First-principles data

| Crystal | Symmetry | System | Method | Remark | Result |
|---|---|---|---|---|---|
| neodymium orthoferrite (FeNdO3) | - | - | r²SCAN+U | 4f moments left out | magnetic moment 0.0 μB/atom |
| Cu2Se2SnTe2Zn(010) slab | P1 | - | r²SCAN+rVV10 | - | γ_surf 0.5 J m⁻² |
| GaIn7O12 | C2/c | - | DFT (r2SCAN) | - | mass per unit volume 6.98 g/cm^3; E_compound − E_competing phases 19 meV/atom; crystal binding energy relative to isolated atoms 4.55 eV per atom |
| Ni3PdSi4 | Pm | - | DFT (r2SCAN) | - | ħω_p (r²SCAN) 5.13 eV; line resistivity at 8 nm linewidth and 300 K (square cross-section, r2SCAN) 18.8 μΩ cm; Ziman resistivity ρe-ph at T = 77 K 1.55 μΩ cm; Drude mean free time of electrons at room temperature from the r2SCAN functional 15.0 fs; r2SCAN relative temperature coefficient of the electron-phonon resistivity, d(ln ρ)/dT, at room temperature 0.383 % per K; ρ_max/ρ_min over crystal directions in r2SCAN 1.21 |
| Ca3Ge2Li4N6 | C2/m | - | DFT (r2SCAN) | - | mean atomic volume 12 Å³/atom |
| GaO4V | Cmcm | temperature: 300, mass of: Ga, mass: 52.0 | Boltzmann equation in PET-OMat, on a structure that the potential relaxed and DFT didn't, with Ga's mass set to 52 | - | average lattice thermal conductivity at room temperature from the Boltzmann transport equation (machine-learned potential, mass of one element changed) 10.06 W/m-K; largest eigenvalue of the κl tensor at room temperature (Peierls–Boltzmann equation, machine-learned force field, mass of one species rescaled) 12.27 W/m-K; phonon thermal conductivity κph in the lowest-κ direction at room temperature, from the Boltzmann equation with an ML potential and a modified mass for one element 8.37 W/m-K; lattice thermal conductivity anisotropy ratio κ_max/κ_min at room temperature (BTE, machine-learned potential, one element's mass changed) 1.47; average isotopically pure lattice thermal conductivity at room temperature (BTE, machine-learning potential, atomic mass of one element changed) 10.10 W/m-K; average fractional linewidth Γ/ω at room temperature from the ML-potential phonon BTE with a fictitious mass for one atomic species 1.80 % |
| La3O3Se | R-3 | - | DFT (r2SCAN) | without LO-TO splitting | maximum zone-center phonon frequency (no LO-TO splitting) 432 cm-1 |
| Al2Ge2Sr3(001) slab | Immm | - | DFT (r2SCAN) | - | workfunction 1.8 eV |